First-principles data

| Formula | Symmetry | Functional | Cell volume per atom [Å3/atom] |
|---|---|---|---|
| Co5Ni3SiGe3 | P3m1 | MACE-MPA-0 (machine-learned potential) | 11.5 |